First-principles data

Ga₃ScS₆ (R3, #146) by a photovoltaic cell's simulation (drift-diffusion, with HSE06's gap and AMSET on r2SCAN's bands) → optical-to-electrical conversion efficiency under 638 nm laser irradiation 0.00 %
ordered CdTe₀.₂₅Se₀.₇₅ (P4̄3m, #215) by a photovoltaic cell's simulation (drift-diffusion, with HSE06's gap and AMSET on r2SCAN's bands) → optical-to-electrical conversion efficiency under 638 nm laser irradiation 34.1 %, PV cell fill factor under monochromatic laser light at 638 nm 80 %, short-circuit responsivity under a 638 nm laser 506 mA/W, Voc (638 nm laser) 0.85 V